Crystal; Symmetry; Case; Functional; Result
IrRhZnAl; F-43m; -; HSEsol+SOC; theoretical band gap E_g 0.0 eV
TlGaCl2F4; C2/m; -; r2SCAN; enthalpy of formation -1.9 eV per atom
MgPt6Si; P4/mmm; -; HSE06; V/N 15 Å³/atom
W; Pm-3n; +1.2% (110) biaxial strain; rMS-RPBEl; near-Fermi-level density of states (DOS, window half-width ≈ 0.2 eV) 0.307 states/eV per atom
CsRbAu2Te2Se4; C2; -; r2SCAN; enthalpy of formation -0.6 eV per atom
D03-ordered Fe3Al; -; -1% (001) biaxial strain; PBEsol; V/N 11 Å³/atom
SnPb5SiC; I-4; -; PET-OMat-S (machine-learned potential); enthalpy of formation 0.6 eV per atom
HfPdAgAl; F-43m; -; PBEsol; electron-phonon resistivity at 300 K 41 μΩ-cm